Formula, Space group, Functional, Atomic volume [Å³/atom]
tetragonal CoFe4MnNi2Pt4, P4mm, PET-OMat-S (machine-learned potential), 13
rhombohedral Cu2I6Te, R-3, LDA, 33
rhombohedral AgAl3Cu3, R3m, SOGGA, 14
orthorhombic Cu3F8Se, C222, r²SCAN, 14